Calculated properties

crystal & case & method & remark & shortest O-Al distance from the solute [Å] & volume of the Voronoi polyhedron around the O solute [Å3] \\
\hline
interstitial O at the metastable form of the coincidence interface of Al-terminated θ-CuAl2(001) with Ta-terminated WC-type TaN(0001) & most stable site, one solute atom per 1.08 nm², matched at 3:15 surface cells, rotated by 15°, TaN strained by 0.1% and -3.7% & r2SCAN & an idealized interface, with no sites tried inside the TaN; the clean interface may be only metastable & 1.80 & 12.9 \\
oxygen at the Σ5 (310)[001] symmetric tilt grain boundary in fcc aluminum & most favorable segregation site, 1 solute per 1.01 nm² & r2SCAN & - & 1.86 & 10.8 \\